Within DFT (r2SCAN), Ba₂PdZn₃Ga₄ in P4̄m2 is found to have a Pd–Ga nearest-neighbor distance of 2.57 angstrom, a Zn–Ga nearest-neighbor distance of 2.57 angstrom and a Ba–Zn nearest-neighbor distance of 3.46 angstrom.

Within DFT (r2SCAN), LiAc₂RuO₆ in C2/m is found to have a Ru–O nearest-neighbor distance of 1.95 angstrom, a Li–O nearest-neighbor distance of 2.07 angstrom and an Ac–O nearest-neighbor distance of 2.53 angstrom.

Within DFT (r2SCAN), LaSc₄Cu₅ in P4/mmm is found to have a Sc–Cu nearest-neighbor distance of 2.73 angstrom and a La–Cu nearest-neighbor distance of 3.18 angstrom.

MgAg2Bi in P4/mmm was studied in DFT (r2SCAN), where its shortest Ag–Ag bond length equals 2.78 angstrom, its Mg–Ag nearest-neighbor distance equals 2.91 angstrom and its Ag–Bi nearest-neighbor distance equals 3.17 angstrom.

Within DFT (r2SCAN), Ag₂Zn₃Al₃ in R32 is found to have a Zn–Al nearest-neighbor distance of 2.51 angstrom and an Ag–Al nearest-neighbor distance of 2.80 angstrom.

Within r2SCAN+rVV10, TlYP₂Se₆ in P2₁ is found to have a P–Se nearest-neighbor distance of 2.13 angstrom, an Y–Se nearest-neighbor distance of 2.96 angstrom and a Tl–Se nearest-neighbor distance of 3.22 angstrom.

Sr2ZnGa4Ge3 in P-4m2 was studied in DFT (r2SCAN), where its Ga–Ge nearest-neighbor distance equals 2.54 angstrom, its Zn–Ga nearest-neighbor distance equals 2.62 angstrom and its Sr–Zn nearest-neighbor distance equals 3.36 angstrom.

Within DFT (r2SCAN), Y2TiNbGe2 in P-4m2 is found to have a Nb–Ge nearest-neighbor distance of 2.76 angstrom, a Ti–Ge nearest-neighbor distance of 2.76 angstrom and an Y–Ge nearest-neighbor distance of 2.96 angstrom.

Within DFT (r2SCAN), Ce₄CO₃ in R3̄m is found to have a Ce–O nearest-neighbor distance of 2.48 angstrom and a Ce–C nearest-neighbor distance of 2.54 angstrom.

Hf₂Zr₃TaN₆ in C2/m was studied in DFT (r2SCAN), where its Hf–N nearest-neighbor distance equals 2.23 angstrom, its Ta–N nearest-neighbor distance equals 2.24 angstrom and its Zr–N nearest-neighbor distance equals 2.29 angstrom.

Within r2SCAN+rVV10, Fr2LiEuCl6 in Fm-3m is found to have a Li–Cl nearest-neighbor distance of 2.58 angstrom, a Eu–Cl nearest-neighbor distance of 2.68 angstrom and a Fr–Cl nearest-neighbor distance of 3.72 angstrom.

Within r2SCAN+rVV10, C6H10CdN4O8S2 in P21/c is found to have a Cd–N nearest-neighbor distance of 2.27 angstrom.

Mg₂Cr₃O₈ in P6₃mc was studied in r2SCAN+U, where its Cr–O nearest-neighbor distance equals 1.85 angstrom and its Mg–O nearest-neighbor distance equals 1.95 angstrom.

Mg3Rh4Si in I4/mmm was studied in DFT (r2SCAN), where its Mg–Rh nearest-neighbor distance equals 2.57 angstrom and its Rh–Si nearest-neighbor distance equals 2.57 angstrom.

Mg₃In₂ in R3̄m was studied in DFT (r2SCAN), where its Mg–In nearest-neighbor distance equals 3.08 angstrom.

Ni5PtZn6 in Cmmm was studied in DFT (r2SCAN), where its Ni–Zn nearest-neighbor distance equals 2.46 angstrom and its Pt–Zn nearest-neighbor distance equals 2.57 angstrom.

Within DFT (r2SCAN), LiAgAl in P3m1 is found to have an Ag–Al nearest-neighbor distance of 2.68 angstrom, a Li–Ag nearest-neighbor distance of 2.68 angstrom and a shortest Li–Li bond length of 2.68 angstrom.

Tl₂HgNp₃O₁₂ in C2/m was studied in DFT (r2SCAN), where its Np–O nearest-neighbor distance equals 1.79 angstrom, its Hg–O nearest-neighbor distance equals 2.01 angstrom and its Tl–O nearest-neighbor distance equals 2.74 angstrom.

Within DFT (r2SCAN), Pd₁₄SnSb in P4/mmm is found to have a shortest Pd–Pd bond length of 2.77 angstrom, a Pd–Sb nearest-neighbor distance of 2.77 angstrom and a Pd–Sn nearest-neighbor distance of 2.77 angstrom.

KBe3NiF9 in P-6c2 was studied in r2SCAN+U, where its Be–F nearest-neighbor distance equals 1.53 angstrom, its Ni–F nearest-neighbor distance equals 2.00 angstrom and its K–F nearest-neighbor distance equals 2.71 angstrom.

Au2GeBi in Pmmn was studied in DFT (r2SCAN), where its Au–Ge nearest-neighbor distance equals 2.67 angstrom and its Au–Bi nearest-neighbor distance equals 3.00 angstrom.

Within DFT (r2SCAN), Ba(ClO₃)₂ in Fdd2 is found to have a Cl–O nearest-neighbor distance of 1.47 angstrom and a Ba–O nearest-neighbor distance of 2.77 angstrom.

Within r2SCAN+rVV10, KHgAs in P6₃/mmc is found to have a Hg–As nearest-neighbor distance of 2.62 angstrom and a K–As nearest-neighbor distance of 3.58 angstrom.

Within DFT (r2SCAN), La4Sn in Imma is found to have a shortest La–La bond length of 3.17 angstrom and a La–Sn nearest-neighbor distance of 3.51 angstrom.

Within DFT (r2SCAN), Ru(TeO₃)₂ in P2₁/c is found to have a Te–O nearest-neighbor distance of 1.89 angstrom and a Ru–O nearest-neighbor distance of 1.96 angstrom.

Within DFT (r2SCAN), CoGe₂ in I4/mcm is found to have a Co–Ge nearest-neighbor distance of 2.49 angstrom.

Within r2SCAN+rVV10, CsAg₄Cl₇ in Immm is found to have an Ag–Cl nearest-neighbor distance of 2.45 angstrom and a Cs–Cl nearest-neighbor distance of 3.60 angstrom.

Rb4Pa3NpO12 in Im-3m was studied in DFT (r2SCAN), where its Np–O nearest-neighbor distance equals 2.17 angstrom, its Pa–O nearest-neighbor distance equals 2.18 angstrom and its Rb–O nearest-neighbor distance equals 3.09 angstrom.

Ti6ZnSn in P-6m2 was studied in DFT (r2SCAN), where its shortest Ti–Ti bond length equals 2.86 angstrom, its Ti–Zn nearest-neighbor distance equals 2.88 angstrom and its Ti–Sn nearest-neighbor distance equals 2.89 angstrom.

RhIr₂InB in P4/mmm was studied in DFT (r2SCAN), where its Ir–B nearest-neighbor distance equals 2.06 angstrom, its Rh–B nearest-neighbor distance equals 2.07 angstrom and its Rh–In nearest-neighbor distance equals 2.92 angstrom.

K₃Ta₃Si₂O₁₃ in P6̄2m was studied in DFT (r2SCAN), where its Si–O nearest-neighbor distance equals 1.61 angstrom, its Ta–O nearest-neighbor distance equals 1.95 angstrom and its K–O nearest-neighbor distance equals 2.68 angstrom.

Within r2SCAN+rVV10, RbHgPaCl₆ in P3̄1c is found to have a Pa–Cl nearest-neighbor distance of 2.55 angstrom, a Rb–Cl nearest-neighbor distance of 3.40 angstrom and a Hg–Cl nearest-neighbor distance of 3.41 angstrom.